Simulation summary

## H-covered Si(001)-2×1 with unrebonded SB steps, reaction SiHCl3(g) + H* → SiHCl2* + HCl(g) (exchange with a surface group; the two bonds swap partners) at a surface Si atom at a step's edge, 4.73 nm² cell
transition-state theory on rev-vdW-DF2//r²SCAN+rVV10 results
remark: not checked against measurements
log10 of the rate constant of crossing the barrier in s⁻¹ (from the adsorbed state, 800 °C): 2.3

## NH2/NH-terminated β-Si3N4(0001) (6.0 NH2 nm⁻², 6.0 NH nm⁻²), reaction N-H* + SiH4 → N-SiH3* + H2 (first ligand exchange), 1.50 nm² surface cell
transition-state theory on ωB97M-V//r²SCAN+rVV10 with a CCSD(T) cluster correction results
remark: r2SCAN+rVV10 missed its lab check on barriers
log10 of the rate constant of crossing the barrier in s⁻¹ (from the adsorbed state, 300 °C): -2.2
log10 of the rate constant of crossing the barrier in s⁻¹ (from the adsorbed state, 400 °C): -0.2

## stepped silicon (001)-(2×1) surface, rebonded SB edge structure, all other surface sites capped by Cl, reaction H* + H* → H2(g) (recombinative desorption) at two neighbouring rebonded atoms at a step's foot (Ge-H and Ge-H), 4.73 nm² surface cell
transition-state theory on HSE06-D3(BJ)//r²SCAN+rVV10 results
remark: r2SCAN+rVV10 missed its lab check on barriers; a state with two lone dangling bonds may have a lower, spin-polarized form
log10 of the rate constant of crossing the barrier in s⁻¹ (400 °C): 1.9
log10 of the rate constant of crossing the barrier in s⁻¹ (600 °C): 4.7
log10 of the rate constant of crossing the barrier in s⁻¹ (800 °C): 6.6
log10 of the rate constant of crossing the barrier in s⁻¹ (1000 °C): 7.8

## α-cristobalite SiO2(101) with 4.9 Q3 silanols (single Si-OH) per nm², reaction O-Hf(OMe)3* + H2S → O-Hf(OMe)2(SH)* + MeOH (co-reactant's ligand exchange; following O-H* + Hf(OMe)4 → O-Hf(OMe)3* + MeOH; the grafted Hf is bonded to one O and one OH of the surface), 1.63 nm² surface cell
transition-state theory on rev-vdW-DF2//r²SCAN+rVV10 results
remark: r2SCAN+rVV10 missed its lab check on barriers; the products lie above the transition state
log10 of the rate constant of crossing the barrier in s⁻¹ (from the adsorbed state, 300 °C): 10.4
log10 of the rate constant of crossing the barrier in s⁻¹ (from the adsorbed state, 400 °C): 10.5

## anatase TiO2(001) surface hydroxylated with 4.7 singly coordinated (terminal) OH per nm², reaction O-H* + MoO2Cl2 → O-MoO2Cl* + HCl (first ligand exchange), 1.28 nm² surface cell
transition-state theory on rev-vdW-DF2//r²SCAN+rVV10 results
remark: r2SCAN+rVV10 missed its lab check on barriers; a more strongly bound state lies off this path; the products lie above the transition state
log10 of the rate constant of crossing the barrier in s⁻¹ (from the adsorbed state, 100 °C): 5.3
log10 of the rate constant of crossing the barrier in s⁻¹ (from the adsorbed state, 200 °C): 6.8
log10 of the rate constant of crossing the barrier in s⁻¹ (from the adsorbed state, 300 °C): 7.7
log10 of the rate constant of crossing the barrier in s⁻¹ (from the adsorbed state, 400 °C): 8.4

## amorphous Al2O3 with 7.2 OH per nm², etch step *Al + *OH + HF(g) + H2O(g) → *Al-F + H2O(g) + H2O(g) (HF turning OH into H2O, with H2O as the proton's relay), 1.11 nm² cell
transition-state theory on rev-vdW-DF2//r²SCAN+rVV10 results
remark: not checked against measurements; a lower path may exist; one patch of a glass that a learned potential made; the products lie above the transition state; the surface is metastable, as it has a lower form
log10 of the rate constant of crossing the barrier in s⁻¹ (from the adsorbed state, 25 °C): 3.3
log10 of the rate constant of crossing the barrier in s⁻¹ (from the adsorbed state, 250 °C): 7.2
log10 of the rate constant of crossing the barrier in s⁻¹ (from the adsorbed state, 600 °C): 9.3

## H-covered 4H-SiC(11-20), reaction H* + H* → H2(g) (recombinative desorption) at two bonded surface atoms (Si-H and C-H), 1.07 nm² cell
transition-state theory on rev-vdW-DF2//r²SCAN+rVV10 results
remark: r2SCAN+rVV10 missed its lab check on barriers
log10 of the rate constant of crossing the barrier in s⁻¹ (1100 °C): 1.6
log10 of the rate constant of crossing the barrier in s⁻¹ (1350 °C): 3.5
log10 of the rate constant of crossing the barrier in s⁻¹ (1600 °C): 4.9

## clean Si(001)-(2×1) with a single substitutional Sn in the top layer, at the nearest equivalent site not directly bonded to the reaction site, reaction GeH4(g) → GeH3* + H* (dissociative adsorption) at the two atoms of one dimer (bare Si and bare Si), 2.36 nm² surface cell
transition-state theory on rev-vdW-DF2//r²SCAN+rVV10 results
remark: r2SCAN+rVV10 missed its lab check on barriers
log10 of the rate constant of crossing the barrier in s⁻¹ (from the adsorbed state, 800 °C): 10.5
log10 of the rate constant of crossing the barrier in s⁻¹ (from the adsorbed state, 1000 °C): 10.7

## otherwise H-terminated Ge(001)-(2×1), reaction Cl* + H* → HCl(g) (recombinative desorption) with one atom from each of two neighbouring top atoms that aren't dimerised (GeH-Cl and GeH-H), 2.56 nm² surface cell
transition-state theory on rev-vdW-DF2//r²SCAN+rVV10 results
remark: r2SCAN+rVV10 missed its lab check on barriers; a lower path may exist
log10 of the rate constant of crossing the barrier in s⁻¹ (300 °C): -0.9
log10 of the rate constant of crossing the barrier in s⁻¹ (400 °C): 1.2
log10 of the rate constant of crossing the barrier in s⁻¹ (500 °C): 2.8

## amorphous HfO2 with an areal OH density of 6.7 groups/nm², reaction O-H* + Hf(NMe2)4 → O-Hf(NMe2)3* + HNMe2 (first ligand exchange), 1.19 nm² surface cell
transition-state theory on HSE06-D3(BJ)//r²SCAN+rVV10 results
remark: r2SCAN+rVV10 missed its lab check on barriers; a barrierless path may exist; a lower path may exist; one patch of a glass that a learned potential made
log10 of the rate constant of crossing the barrier in s⁻¹ (from the adsorbed state, 100 °C): 8.2
log10 of the rate constant of crossing the barrier in s⁻¹ (from the adsorbed state, 200 °C): 9.1
log10 of the rate constant of crossing the barrier in s⁻¹ (from the adsorbed state, 300 °C): 9.6
log10 of the rate constant of crossing the barrier in s⁻¹ (from the adsorbed state, 400 °C): 10.0

## clean rutile SnO2(110) surface, ligand transfer O* + SOCl2 → O-SOCl* + Cl*, which hands Cl to a top Sn atom (originally bonded to 5 O), 1.29 nm² surface cell
transition-state theory on ωB97M-V//r²SCAN+rVV10 results
remark: not checked against measurements; a barrierless path may exist; a lower path may exist; sensitive to the slab's thickness
log10 of the rate constant of crossing the barrier in s⁻¹ (from the adsorbed state, 150 °C): 10.9
log10 of the rate constant of crossing the barrier in s⁻¹ (from the adsorbed state, 250 °C): 11.2
log10 of the rate constant of crossing the barrier in s⁻¹ (from the adsorbed state, 350 °C): 11.4